DFT results

HSE06 + SOC gives electrons as charge carriers in Li2MgBr4 in Cmmm a Seebeck coefficient (1e+18 cm⁻³ doping, 600 K) of -436 μV K⁻¹, a Seebeck coefficient (1e+19 cm⁻³ doping, 600 K) of -243 μV K⁻¹ and a Seebeck coefficient (1e+20 cm⁻³ doping, 600 K) of -87 μV K⁻¹.
r²SCAN + SOC gives electrons as charge carriers in RbCu2TaTe4 in Ama2 (remark: The undoped crystal's own electrons and holes change the coefficient by 10 μV/K or more up to 10¹⁸ per cm³ at 900 K, and the second set's often at heavier doping and lower temperature too. Those values hang on the gap, and on giving electrons and holes the same relaxation time. r2SCAN usually makes a gap too narrow. HSE06 gives these bands a gap of 1.70 eV) a Seebeck coefficient (1e+18 cm⁻³ doping, 600 K) of -740 μV K⁻¹, a Seebeck coefficient (1e+19 cm⁻³ doping, 600 K) of -542 μV K⁻¹, a Seebeck coefficient (1e+20 cm⁻³ doping, 600 K) of -344 μV K⁻¹ and a Seebeck coefficient (1e+21 cm⁻³ doping, 600 K) of -147 μV K⁻¹.
r²SCAN + SOC predicts that electrons in Sr2Bi2O7 in Imma (remark: The undoped crystal's own electrons and holes change the coefficient by 10 μV/K or more up to 10¹⁸ per cm³ at 900 K, and the second set's often at heavier doping and lower temperature too. Those values hang on the gap, and on giving electrons and holes the same relaxation time. r2SCAN usually makes a gap too narrow. HSE06 gives these bands a gap of 1.71 eV) has a Seebeck coefficient (1e+18 cm⁻³ doping, 600 K) of -434 μV K⁻¹, a Seebeck coefficient (1e+19 cm⁻³ doping, 600 K) of -242 μV K⁻¹ and a Seebeck coefficient (1e+20 cm⁻³ doping, 600 K) of -88 μV K⁻¹.
r²SCAN + SOC gives hole carriers in ZnInPS in R3m a Seebeck coefficient (1e+18 cm⁻³ doping, 600 K) of 599 μV K⁻¹, a Seebeck coefficient (1e+19 cm⁻³ doping, 600 K) of 403 μV K⁻¹, a Seebeck coefficient (1e+20 cm⁻³ doping, 600 K) of 221 μV K⁻¹ and a Seebeck coefficient (1e+21 cm⁻³ doping, 600 K) of 73 μV K⁻¹.
r²SCAN + SOC gives hole carriers in Mg5Si2O8F2 in P2_1/c a Seebeck coefficient (1e+18 cm⁻³ doping, 600 K) of 763 μV K⁻¹, a Seebeck coefficient (1e+19 cm⁻³ doping, 600 K) of 564 μV K⁻¹, a Seebeck coefficient (1e+20 cm⁻³ doping, 600 K) of 366 μV K⁻¹ and a Seebeck coefficient (1e+21 cm⁻³ doping, 600 K) of 168 μV K⁻¹.
HSE06 + SOC predicts that electrons as charge carriers in antifluorite dipotassium hexachloroplatinate has a Seebeck coefficient (1e+18 cm⁻³ doping, 600 K) of -619 μV K⁻¹, a Seebeck coefficient (1e+19 cm⁻³ doping, 600 K) of -422 μV K⁻¹, a Seebeck coefficient (1e+20 cm⁻³ doping, 600 K) of -230 μV K⁻¹ and a Seebeck coefficient (1e+21 cm⁻³ doping, 600 K) of -76 μV K⁻¹.
r²SCAN + SOC gives hole carriers in BaCaGe in Pnma (remark: The undoped crystal's own electrons and holes change the coefficient by 10 μV/K or more up to 10¹⁹ per cm³ at 600 K and up to 10²⁰ at 900 K, and the second set's often at heavier doping and lower temperature too. Those values, of which some even have their sign reversed, hang on the gap, and on giving electrons and holes the same relaxation time. r2SCAN usually makes a gap too narrow. HSE06 gives these bands a gap of 0.68 eV) a Seebeck coefficient (1e+18 cm⁻³ doping, 600 K) of 113 μV K⁻¹, a Seebeck coefficient (1e+19 cm⁻³ doping, 600 K) of 432 μV K⁻¹, a Seebeck coefficient (1e+20 cm⁻³ doping, 600 K) of 255 μV K⁻¹ and a Seebeck coefficient (1e+21 cm⁻³ doping, 600 K) of 104 μV K⁻¹.
HSE06 + SOC predicts that hole carriers in Bi3CuS5 in C2/m has a Seebeck coefficient (1e+18 cm⁻³ doping, 600 K) of 85 μV K⁻¹, a Seebeck coefficient (1e+19 cm⁻³ doping, 600 K) of 320 μV K⁻¹, a Seebeck coefficient (1e+20 cm⁻³ doping, 600 K) of 175 μV K⁻¹ and a Seebeck coefficient (1e+21 cm⁻³ doping, 600 K) of 84 μV K⁻¹.
HSE06 + SOC gives hole carriers in lanthanum fluoroselenide in P-6m2 a Seebeck coefficient (1e+18 cm⁻³ doping, 600 K) of 608 μV K⁻¹, a Seebeck coefficient (1e+19 cm⁻³ doping, 600 K) of 412 μV K⁻¹, a Seebeck coefficient (1e+20 cm⁻³ doping, 600 K) of 230 μV K⁻¹ and a Seebeck coefficient (1e+21 cm⁻³ doping, 600 K) of 89 μV K⁻¹.
HSE06 + SOC gives electrons as charge carriers in Ruddlesden-Popper Ba3Zr2S7 in I4/mmm a Seebeck coefficient (1e+18 cm⁻³ doping, 600 K) of -510 μV K⁻¹, a Seebeck coefficient (1e+19 cm⁻³ doping, 600 K) of -313 μV K⁻¹ and a Seebeck coefficient (1e+20 cm⁻³ doping, 600 K) of -132 μV K⁻¹.
r²SCAN + SOC predicts that hole carriers in Ba2MgGe2O7 in P-42_1m (remark: The holes are so heavy that they may hop rather than move in bands, which the calculation assumes) has a Seebeck coefficient (1e+18 cm⁻³ doping, 600 K) of 842 μV K⁻¹, a Seebeck coefficient (1e+19 cm⁻³ doping, 600 K) of 643 μV K⁻¹, a Seebeck coefficient (1e+20 cm⁻³ doping, 600 K) of 445 μV K⁻¹ and a Seebeck coefficient (1e+21 cm⁻³ doping, 600 K) of 246 μV K⁻¹.
r²SCAN + SOC gives electrons as charge carriers in Al2Si4O10(O2) in P-1 (remark: The electrons are so heavy that they may hop rather than move in bands, which the calculation assumes) a Seebeck coefficient (1e+18 cm⁻³ doping, 600 K) of -745 μV K⁻¹, a Seebeck coefficient (1e+19 cm⁻³ doping, 600 K) of -547 μV K⁻¹, a Seebeck coefficient (1e+20 cm⁻³ doping, 600 K) of -348 μV K⁻¹ and a Seebeck coefficient (1e+21 cm⁻³ doping, 600 K) of -144 μV K⁻¹.